1. uncovered (111) face of platinum, C atom (in C12H9Co2O6; bonded to 2 C, and to 2 Pt of the surface) of reacted dicobalt hexacarbonyl tert-butylacetylene (split into C12H9Co2O6 (on Pt) and H (on Pt)), adsorption density 0.94 nm⁻²: r²SCAN+rVV10 (remark: other products may be lower) d_min(C–C) 1.41 Å, largest bonded C–C distance 1.54 Å, shortest adsorbate–surface C–Pt distance 2.13 Å, longest C–Pt(surf) bond length 2.15 Å, vertical position with respect to the top non-H surface atom prior to adsorption 1.8 Å
2. an In dangling bond (backed by two As and two O) with added H near the interface of Al2O3 on In-terminated InAs(001), 1.0 Å into the InAs from interface 1, the upper cation-terminated (001) face of InAs against Al2O3: r2SCAN (remark: one site in one model; shallow levels aren't counted; a lower structure may be missing; a form with H as a separate proton is probably lower) q (E_VBM ≤ E_F ≤ E_CBM, InAs) 0.00 e
3. shorted MIM structure with nickel-terminated NiAl(001) plates and a (001)-oriented P4mm KNbO₃ insulator, 16 cation-plane slab terminated by NbO₂ at the bottom and KO at the top, NiAl electrodes (CsCl structure type) strained in-plane to the film, abrupt interfaces, single domain, P up (away from the bottom interface): PBEsol with a finer k-mesh on r²SCAN+rVV10 geometries (remark: the same calculation in HSE06 missed its lab check; sensitive to the k-mesh; carriers spilled into the film in r2SCAN+rVV10, so barriers and fields reflect a pinned band edge, not the interface) electron Schottky barrier height with polarization pointing away from the interface -0.06 eV, electron barrier height for polarization directed toward the interface -0.11 eV, hole barrier height for polarization directed away from the interface 1.61 eV, hole SBH at the interface on the head side of the polarization vector 1.66 eV
4. monoclinic ZrO₂ (P2₁/c), As-on-O substitution, O site in a shell of 3 Zr, mean radius 2.09 Å, charge states +3 and +2 with net moments of 0 μB and 1 μB respectively, the +3 state being metastable: HSE06 (remark: it has rearranged away from the named sites; one charge is never the lowest (negative U); other motions may carry the capture; the host also self-traps holes; such barriers missed their lab check, and real ones can be far lower) Marcus barrier for hole capture in charge state +2 0.34 eV
5. interfacial diffusion of B at the Cu(111)/Ru(0001) coincidence interface, heterointerface cell of 13:12 surface cells at 16.1°, Ru lattice strained to fit by -2.7% and -2.7%: r2SCAN (remark: this method missed its lab check; an idealized interface) ΔE_seg (reference: most stable solute site in bulk Cu, negative = segregation favored) -1.69 eV
6. gaseous Ge(hmds)(OH)⁻, doublet, anion of: (bis(trimethylsilyl)amido)(hydroxo)germanium: ωB97X-D3(BJ) zero-point energy 6.582 eV
7. CF₂/GaN(0001), H on 3/4 of the outermost Ga atoms, molecular adsorbate, areal density 0.95 nm⁻²: r²SCAN+rVV10 (remark: the slab has an unscreened polarization field; at best metastable, as a reacted form is lower in r2SCAN+rVV10) surface preparation energy (distortion to the adsorption geometry) 0.25 eV, distortion energy of the adsorbate, E_dist,ads 0.09 eV, adsorbate-slab interaction energy, excluding deformation energies -1.64 eV, nonlocal dispersion component of E_ads -0.20 eV, ΔZPVE upon adsorption 0.08 eV, highest harmonic vibrational frequency of the adsorbate 1330 1/cm
8. the reaction Sc(MeCp)3(g) + 1/3 Si3H8(g) → ScSi(s) + 3 cyclo[C(CH2)CHCHCHCH](g) + 17/6 H2(g): optB88-vdW//rev-vdW-DF2 (remark: this method missed its lab check, putting depositions too far uphill) reaction energy without zero-point or thermal corrections 5.42 eV, Gibbs free energy change at 200 °C for gaseous reactants and products each at 1 bar 2.00 eV, Gibbs free energy change at 300 °C for gaseous reactants and products each at 1 bar 1.40 eV, Gibbs free energy change at 400 °C for gaseous reactants and products each at 1 bar 0.80 eV
9. gaseous MoCl(NCMe)⁻, quintet, rearranged, anion of: (acetonitrile)chloromolybdenum: ωB97X-D3(BJ) Hirshfeld partial charge on molybdenum 0.15 e, Hirshfeld partial charge on chlorine -0.51 e, integrated spin density on the Mo atom (Hirshfeld partitioning) 3.75, integrated spin density on the Cl atom (Hirshfeld partitioning) 0.11
10. transition state for the gas-phase ligand-exchange reaction MoH(O)₂Cl + AlH₃ → MoH₂(O)₂ + AlH₂Cl, step 1 of the 2-step singlet mechanism: ωB97X-D3(BJ) length of the Mo–Cl bond that is cleaved in the reaction 2.28 Å, MBO of the Mo–Cl bond that breaks in the reaction 1.01, length of the Al–H bond that is cleaved in the reaction 2.03 Å, MBO of the Al–H bond that breaks in the reaction 0.25, separation of the molybdenum and hydrogen atoms between which the reaction forms a bond 1.79 Å, Mayer bond index of the Mo-H bond that the reaction creates 0.69
11. a-WO₃, reaction W-O + HBr → W-Br + H-O of one molecule with one W-O bond, at one 1.7 Å bond picked for a low transition state, with the attacked W bonded to 4 O, and the leaving O to 1 W: r²SCAN+rVV10 (remark: a learned potential made the glass; other bonds change too; its cells are open ones, with large voids; the molecule splits at another bond first; the attacked bond doesn't fully break) ΔZPE of reaction (vs. free molecule + bare glass) 0.14 eV
12. amorphous Si2N2O with 1.7 NH2, 3.4 OH and 3.4 NH per nm², band of the O-H stretch of weakly hydrogen-bonded OH bonded to Si (one mode per cell), 1.2 nm² cell: r²SCAN+rVV10 (remark: one small patch, and a learned potential made the glass) mean internuclear distance r of the bonds taking part in the stretch 0.965 Å, interatomic force constant along the bond axis, from the Cartesian Hessian 48.2 eV/Å², HB length (H...N) 2.58 Å
13. p(2×2) asymmetric-dimer phase of clean Si₀.₅Ge₀.₅(100), F atom (bonded to Si of the surface; F-surface Si 1.60 Å; one of 2 alike) of reacted ClF3 (split into Cl (on Ge) and 3 × F (on Si)), adsorption density 0.82 nm⁻²: r²SCAN ΔSCF on r²SCAN+rVV10 geometries (remark: not checked against measurements; one random arrangement of the alloy; other products may be lower) E_B(F 1s) minus mean E_B of the 3 F bonded to Cl in gaseous ClF₃ -2.82 eV, ΔBE_i(F 1s) vs. gas-phase ClF₃ (F bonded to Cl), mean over 3 such atoms -1.29 eV, screening-induced part of the F 1s core-level shift relative to the average of 3 F atoms bonded to Cl in free ClF₃ molecules -1.53 eV
14. clean GaAs(111)B-2×2, reaction Sb(CH3)3(g) → Sb(CH3)2* + CH3* (dissociative adsorption) at two atoms of one trimer (bare As and bare As), 1.66 nm² cell: RPBE//r²SCAN+rVV10 (remark: not checked against measurements) adsorption energy before reaction (negative if bound) 0.27 eV, reaction energy ΔE, separated reactants → product, at the most favorable site found 0.41 eV
15. Cu2O (Pn-3m), Cl on O's site next to Zn on Cu's site, charge 0, atom: Cl with 5 Cu at 2.18 to 2.71 Å, part of the defect: PBEsol ΔSCF on r²SCAN geometries (remark: such values missed their lab check, which had only other elements; less sure, as charge may have moved towards the hole) Cl 2p XPS chemical shift vs. Cl on the O site (q = +1) -3.11 eV
16. fluorine-terminated anatase TiO₂(101) (5.2 terminal F/nm², 5.2 bridging F/nm²), O atom (bonded to C, and to Ti of the surface) of intact adsorbed acetylacetone (enol), adsorption density 0.86 nm⁻²: r²SCAN ΔSCF on r²SCAN+rVV10 geometries (remark: not checked against measurements; a bond of the surface opens) core-level shift (CLS) of O 1s with respect to O bound to C in the free acetylacetone molecule 1.36 eV, initial-state part of the O 1s shift (relative to O bonded to C in gaseous Hacac) 2.99 eV, O 1s final-state (relaxation) shift relative to O bonded to C in gas-phase acacH -1.63 eV
17. amorphous In-Ga oxide (In:Ga = 1:5), Ga atom (bonded to 5 O at 1.87 to 1.96 Å), defect-free, quenched sample 3: r²SCAN with semicore states (remark: such values missed their lab check; a learned potential made the glass) ⁷¹Ga quadrupole coupling C_Q (eQV_zz/h) -18.5 MHz
18. amorphous mixed oxide of indium, gallium and zinc in the atomic proportions 5:1:6, Zn atom (bonded to 3 O and 1 H; to 4 O without the defect; 1.76 Å from the defect) at an O vacancy holding two H (charge 0; as two H on metals; the missing O was bonded to 1 In and 2 Zn; nearest metals Zn at 1.9 Å, In at 2.1 Å, Zn at 2.1 Å, Zn at 2.8 Å and Zn at 3.0 Å): LAK on r²SCAN geometries (remark: such values missed their lab check; a learned potential made the glass; includes a lasting rearrangement of the glass) QCC C_Q for Zn-67 -39.4 MHz
19. Ge(100)-2×1 with the dangling bond of every dimer atom saturated by one H, etch step (*Ge)2(*GeH)Ge(OCH3) + HCl(g) → (*Ge)2GeCl(OCH3) + *GeH2 (HCl breaking the Ge-Ge dimer bond), in-plane cell area of 1.28 nm²: r²SCAN+rVV10 Ge-Cl distance at the transition state (a bond that the reaction forms) 3.17 Å, Ge-H distance at the transition state (a bond that the reaction forms) 1.76 Å, scissile Cl–H bond length in the transition structure 1.83 Å, scissile Ge–Ge bond length in the transition-state geometry 3.14 Å, lower bound for the imaginary wavenumber at the transition state 715 1/cm
20. bilayer of H-WSeTe (Te-W-Se from the bottom) on H-WSeTe (Se-W-Te from the bottom) sliding from AbA BcB to AbA CaC stacking, registry given bottom first, anions in caps: r²SCAN+rVV10 (remark: not checked against measurements) in-plane lattice constant held at the single-layer value 3.419 Å, magnitude of the electrostatic potential step across a lone H-WSeTe layer on this lattice 0.748 V, Δ(V_vac,top − V_vac,bottom) 57.5 mV, switchable 2D polarization (half the absolute change in out-of-plane dipole moment per unit area) 0.254 pC/m, binding energy between the layers 21.01 meV/Å², barrier height along the sliding path 14.12 meV per unit cell
21. beta-Ga2O3 (C2/m), C on O's site next to a vacancy of O, on the O site with 4 Ga neighbours at a mean 2.01 Å and the O site with 3 Ga neighbours at a mean 1.87 Å, net spin 1 μB at charge -1 and 0 μB at charge -2, in a metastable form at charge -1: r2SCAN (remark: one charge is never the lowest (negative U)) generalized coordinate change ΔQ, charge states -1/-2 2.34 amu^½ Å, largest atomic displacement between the -1 and -2 charge states 0.13 Å
22. gaseous ZrCl3(NHtBu), name: (tert-butylamido)trichlorozirconium: G0W0@ωB97X-D3(BJ)//ωB97X-D3(BJ) (remark: not checked against measurements) IE of occupied level 13, numbered from the top with degenerate levels merged 15.8 eV, IE of occupied level 14, numbered from the top with degenerate levels merged 15.9 eV, IE of occupied level 15, numbered from the top with degenerate levels merged 16.6 eV, IE of occupied level 16, numbered from the top with degenerate levels merged 18.9 eV, IE of occupied level 17, numbered from the top with degenerate levels merged 22.9 eV, IE of occupied level 18, numbered from the top with degenerate levels merged 24.2 eV
23. C₂H₄ on an otherwise clean Cu(100) surface, molecular adsorbate, areal density 0.99 nm⁻²: RPBE (remark: the same calculation in r2SCAN+rVV10 missed its lab check) E_ads (negative for stable adsorption) 0.01 eV
24. HfZrO₄ (Pc), Al-on-Hf substitution paired with a F-on-O substitution, polar orthorhombic phase, Hf and Zr in alternate (001) planes, charge -1, spin 1/2, on the O site with 2 Hf and 1 Zr at a mean 2.11 Å, about C1 symmetry, nucleus: Zr with 7 O at 2.07 to 2.26 Å, 3.52 Å from the atom with the most spin: HSE06 Voronoi spin population of the atom 0.021 electrons, l = 0 projected spin population in the atom's PAW sphere 0.005 electrons, d contribution to the site's PAW-sphere spin magnetisation 0.016 electrons
25. isolated Mg atom adsorbed at the B-type ledge of Zn(0001) (triangular microfacet geometry): r²SCAN+rVV10 distance to the nearest Zn atom at the step's foot 2.71 Å, Bader atomic charge at the step foot 1.32 e, magnitude of the Hirshfeld-partitioned spin moment at the step foot 0.00 Bohr magnetons
26. theta-Al₂O₃, Hf-on-Al substitution paired with an O-site vacancy, charge 0, spin 1/2, on the Al site with 6 O at a mean 1.93 Å and the O site with 3 Al at a mean 1.79 Å, about Cs symmetry, nucleus: Al with 3 O at 1.78 to 1.83 Å, 2.86 Å from the atom with the most spin, mean of 2 alike: r²SCAN on HSE06 geometries (remark: the isotropic part lacks core polarization) isotropic ²⁷Al HFCC 206 MHz, axial part b of the aluminum-27 hyperfine interaction (A∥ = A_iso + 2b) 15.7 MHz
27. Pca2₁ ZrO₂ with Ge on 6.25% and Sn on 6.25% of the cation sites, zero stress, single Zr₂₈Ge₂Sn₂O₆₄ SQS, homogeneous polarization switching via Pbcm, O ions crossing the cation planes: PBEsol (remark: the same calculation in r2SCAN+rVV10 missed its lab check; real films switch at far lower fields) intrinsic coercive field from the maximum slope of the switching path, forward 15.8 MV/cm, intrinsic coercive field from max. dE/dP along the path, backward switching 16.5 MV/cm
28. Nb (Im-3m), Cl–vacancy complex, Cl coordinated by 5 Nb: r2SCAN minimum Cl-Nb distance 2.56 Å, distance from Cl to the nearest ideal Nb lattice site (vacant) 0.82 Å
29. Ag diffusion along the coincidence-site-lattice interface between Rh(111) and Al-terminated α-Al₂O₃(0001), surface cell ratio 3:1, misorientation 30°, ε1 = -2.2% and ε2 = -2.2% in Al₂O₃: RPBE (remark: the same calculation in r2SCAN missed its lab check; an idealized interface; the cell's two interfaces act on each other across the thin layer) Q = E_f + E_m along [-101] (E_f = 0 if no defect must form) 1.84 eV, Q = E_f + E_m along [1-21] (E_f = 0 if no defect must form) 1.84 eV, activation energy in the easiest direction minus the bulk value -1.37 eV, segregation-corrected activation energy difference, Q_gb + E_seg − Q_bulk (easiest direction) -1.75 eV
30. the gas-phase protolysis NbCp(CO)4 + HI → NbI(CO)4 + CpH: ωB97X-D3(BJ) entropy of reaction at 298 K and 1 bar 25.2 J/(mol K), vibrational zero-point term in Δ_rH 9.0 kJ mol⁻¹
31. amorphous Ga-Zn oxide (Ga:Zn = 2:1), O atom (bonded to 2 Ga and 1 Zn; 3.06 Å from the defect) at interstitial H (charge -1; as a hydroxyl; nearest metals Ga at 2.5 Å, Zn at 2.5 Å, Ga at 2.5 Å, Ga at 2.7 Å and Ga at 2.8 Å): r2SCAN (remark: such values missed their lab check; a learned potential made the glass; metals trap two of the electrons) ¹⁷O quadrupolar coupling constant C_Q 5.34 MHz, asymmetry parameter of the nuclear quadrupole interaction 0.55
32. gaseous SeH(OSiMe3), name: hydrido(trimethylsiloxo)selenium: G0W0@ωB97X-D3(BJ)//ωB97X-D3(BJ) IE of occupied level 1, numbered from the top with degenerate levels merged 8.9 eV, IE of occupied level 2, numbered from the top with degenerate levels merged 10.5 eV, IE of occupied level 3, numbered from the top with degenerate levels merged 10.9 eV, IE of occupied level 4, numbered from the top with degenerate levels merged 11.8 eV, IE of occupied level 5, numbered from the top with degenerate levels merged 13.0 eV, IE of occupied level 6, numbered from the top with degenerate levels merged 13.3 eV